Calculated properties

formula  space group  case  theory  γ_surf [J/m^2]
Pt2Si3  P63/mmc  (20-21) surface  r2SCAN  1.2